Computed values

CaMn16O32 in #6 / r²SCAN+U / shortest Mn–O distance: 1.84 Å / shortest Ca–O distance: 2.40 Å
F6HgPTl in #8 / r²SCAN+rVV10 / shortest P–F distance: 1.61 Å / shortest Hg–F distance: 2.99 Å / shortest Tl–F distance: 3.00 Å
CaH2O12P4 in #14 / r2SCAN / shortest H–O distance: 1.01 Å / shortest P–O distance: 1.47 Å / shortest Ca–O distance: 2.28 Å
Ho3InN in #221 / r2SCAN / shortest Ho–N distance: 2.38 Å / shortest Ho–In distance: 3.37 Å
Ca2GdO6Ru in #7 / r2SCAN / shortest Ru–O distance: 1.94 Å / shortest Ca–O distance: 2.24 Å / shortest Gd–O distance: 2.27 Å
BaF5Gd in #15 / r2SCAN / shortest Gd–F distance: 2.28 Å / shortest Ba–F distance: 2.69 Å
La4O19Re6 in #197 / r2SCAN / shortest Re–O distance: 1.98 Å / shortest La–O distance: 2.49 Å
Gd3Ir in Pnma / r2SCAN / shortest Gd–Ir distance: 2.76 Å